| crystal | system | functional | remark | ²⁷Al nuclear quadrupole coupling constant (NQCC) [MHz] |
|---|---|---|---|---|
| wurtzite AlN | $\mathrm{Be_{Al}}$-$\mathrm{Ti_{Al}}$ associate, charge -1, spin 1/2, about Cs symmetry, nucleus: Al with 4 N at 1.88 to 1.90 Å, 2.94 Å from the atom with the most spin, mean of 2 alike | PBEsol on HSE06 geometries | the sign means little, as η is near 1 | -2.49 |